Simulation summary

We ran transition-state theory on optB88-vdW//r2SCAN+rVV10 on the reaction MoO2Cl2 → MoO2Cl* + Cl* at a full inhibitor layer of hexafluoroacetylacetone (enol) (bound by Hhfac → C5HO2F6* + ½ H2; 2.8 per nm²) on clean TiN(100) (A = 1.78 nm², P = 10 Pa) (remark: not checked against measurements; an unconfirmed saddle; with estimated vibrations) and found that its log10 of the reverse rate constant in s⁻¹ at 400 °C is 11.4.
We ran transition-state theory on optB88-vdW//r2SCAN+rVV10 on the reaction Hf(MeCp)2Me(OMe) → C14H19HfO* + H* (by C-H scission; Hf(MeCp)2Me(OMe) = methoxo(methyl)bis(methylcyclopentadienyl)hafnium) at a full inhibitor layer of acetic acid (bound by AcOH → C2H3O2* + ½ H2; 7.4 per nm²), less one molecule per cell, on bare W(110) (1.48 nm² cell, gas at 10 Pa) (remark: not checked against measurements; a product has no bond to the surface, and might desorb; an unconfirmed saddle; with estimated vibrations) and found that its log10 of the reverse rate constant in s⁻¹ at 250 °C is 2.0.
When the reaction MoCl5 → MoCl4* + Cl* at a full inhibitor layer of methanethiol (bound by MeSH → CH3S* + ½ H2; 7.8 per nm²), less one molecule per cell, on bare Mo(110) (1.54 nm² cell, gas at 10 Pa) is calculated with transition-state theory on r2SCAN+rVV10 (remark: not checked against measurements; each molecule is taken to wait as the bound ion; from a constrained structure, not a true saddle; the inhibitors move aside, over an unknown barrier; with estimated vibrations), the log10 of the reverse rate constant in s⁻¹ at 400 °C is 11.4.
We ran transition-state theory on rev-vdW-DF2//r2SCAN+rVV10 on the reaction C4H10O3P* + H2O → BuPO3H2 + OH* at a full inhibitor layer of butylphosphonic acid (bound by BuPO3H2 + OH* → PC4H10O3* + H2O; 3.3 per nm²) on amorphous HfO2 with 6.7×10¹⁴ OH/cm² (A = 1.19 nm², P = 10 Pa) (remark: r2SCAN+rVV10 missed its lab check on layers' densities and losses; one patch of a glass that a learned potential made; the saddle may be that of another motion) and found that its log10 of the reverse rate constant in s⁻¹ at 250 °C is 11.7 and its log10 of the reactive sticking probability at 250 °C is -14.0.
We ran transition-state theory on ωB97M-V//r2SCAN+rVV10 on the reaction O-H* + B2H6 → O-B2H5* + H2 on amorphous Al2O3 with 7.2×10¹⁴ OH/cm² (A = 1.11 nm², P = 10 Pa) (remark: r2SCAN+rVV10 missed its lab check on sticking probabilities; a higher saddle may lie on the way; one patch of a glass that a learned potential made; other bonds change too; the slab has a lower form) and found that its log10 of the reverse rate constant in s⁻¹ at 250 °C is 0.0 and its log10 of the reactive sticking probability at 250 °C is -6.8.
When the reaction O-H* + Ru(EtCp)(dmpd) → O-Ru(EtCp)* + Hdmpd (Ru(EtCp)(dmpd) = (2,4-dimethylpentadienyl)(ethylcyclopentadienyl)ruthenium) at a full inhibitor layer of acetic acid (bound by AcOH + OH* → C2H3O2* + H2O; 3.4 per nm²) on amorphous SiO2 with 4.1 OH per nm² (1.45 nm² cell, gas at 10 Pa) is calculated with transition-state theory on ωB97M-V//r2SCAN+rVV10 (remark: not checked against measurements; from a constrained structure, not a true saddle; one patch of a glass that a learned potential made; the slab has a lower form; with estimated vibrations), the log10 of the reverse rate constant in s⁻¹ at 250 °C is 10.0 and the log10 of the reactive sticking probability at 250 °C is -15.4.
When the reaction AlMe3 → AlMe2* + Me* (AlMe3 = trimethylaluminium) at a full inhibitor layer of aniline (bound by aniline → C6H6N* + ½ H2; 1.9 per nm²), less one molecule per cell, on Ru (0001), bare (A = 1.57 nm², P = 10 Pa) is calculated with transition-state theory on optB88-vdW//r2SCAN+rVV10 (remark: not checked against measurements; other bonds change too; with estimated vibrations), the log10 of the reverse rate constant in s⁻¹ at 250 °C is 10.7 and the log10 of the reactive sticking probability at 250 °C is 0.0.
We ran transition-state theory on r2SCAN+rVV10 on the reaction Hf(NEtMe)4 → C12H31HfN4* + H* (by C-H scission, with further changes of bonds; Hf(NEtMe)4 = tetrakis(ethylmethylamido)hafnium) on bare C54-TiSi2(001) (1.57 nm² cell, gas at 10 Pa) (remark: this method missed its lab check on sticking probabilities; other bonds change too; the slab has a lower form) and found that its log10 of the reverse rate constant in s⁻¹ at 250 °C is 9.6 and its log10 of the reactive sticking probability at 250 °C is 0.0.
When the reaction N-H* + TiI4 → N-TiI3* + HI on amorphous Si3N4 with 4.3 NH2 and 4.3 NH per nm² (1.16 nm² cell, gas at 10 Pa) is calculated with transition-state theory on r2SCAN+rVV10 (remark: this method missed its lab check on sticking probabilities; its edge-sharing tetrahedra may be unusually reactive; one patch of a glass that a learned potential made; other bonds change too; the adsorbed by-product has given its proton to another atom; the slab has a lower form), the log10 of the reverse rate constant in s⁻¹ at 250 °C is 5.0.
When the reaction [C2F3O2]* + HfCl4 → Cl* + [C2F3O2]HfCl3* at a full inhibitor layer of CF3COOH (bound by CF3COOH → C2O2F3* + ½ H2; 6.1 per nm²) on bare Cu(111) (1.48 nm² cell, gas at 10 Pa) is calculated with transition-state theory on rev-vdW-DF2//r2SCAN+rVV10 (remark: not checked against measurements; a chelated product may be lower; from a constrained structure, not a true saddle; the top may be a constrained point on the way into the layer; with estimated vibrations), the log10 of the reverse rate constant in s⁻¹ at 250 °C is -3.2.
When the reaction pyridine → C5H5N(H)* (in which the surface's O-H bond parts, with what it took from the surface in brackets) on amorphous Ta2O5 with 4.7×10¹⁴ OH/cm² (A = 1.27 nm², P = 10 Pa) is calculated with transition-state theory on optB88-vdW//r2SCAN+rVV10 (remark: r2SCAN+rVV10 missed its lab check on sticking probabilities; from a constrained structure, not a true saddle; one patch of a glass that a learned potential made; the product isn't quite the equation's; the slab has a lower form; with estimated vibrations), the log10 of the reverse rate constant in s⁻¹ at 250 °C is 12.2.
We ran transition-state theory on rev-vdW-DF2//r2SCAN+rVV10 on the reaction [C4H10O3P]H* + Hf(NMe2)4 → [C4H10O3P]Hf(NMe2)3* + HNMe2 (Hf(NMe2)4 = tetrakis(dimethylamido)hafnium) at a full inhibitor layer of butylphosphonic acid (bound by BuPO3H2 + OH* → PC4H10O3* + H2O; 4.5 per nm²) on hydroxylated m-ZrO2(-111) with 4.5 bridging OH/nm² (A = 1.33 nm², P = 10 Pa) (remark: not checked against measurements; a product has no bond to the surface, and might desorb; an unconfirmed saddle; other bonds change too; the reference layer relaxed to a lower form; with estimated vibrations) and found that its log10 of the reverse rate constant in s⁻¹ at 250 °C is 1.0.
We ran transition-state theory on r2SCAN+rVV10 on the reaction Mo(NtBu)2(NMe2)* + H2 → MoH(NtBu)2* + HNMe2 on AlN(0001), with NH2 on three in four of the top Al atoms and NH3 on the rest, carrying the product of N-H* + Mo(NtBu)2(NMe2)2 → N-Mo(NtBu)2(NMe2)* + HNMe2 (A = 1.00 nm², P = 10 Pa) (remark: not checked against measurements; the polar slab has an unscreened field; the precursor's own reaction is doubtful; the reference surface relaxed to a lower form) and found that its log10 of the reverse rate constant in s⁻¹ at 250 °C is 0.4, its Ea for desorption of the gaseous product (Arrhenius, 250 °C) is 0.35 eV, its log10 of the product desorption prefactor in s⁻¹ (250 °C) is 15.9, its log10(k_des/s⁻¹) of the gaseous product at 250 °C is 12.6 and its log10 of the reactive sticking probability at 250 °C is -18.5.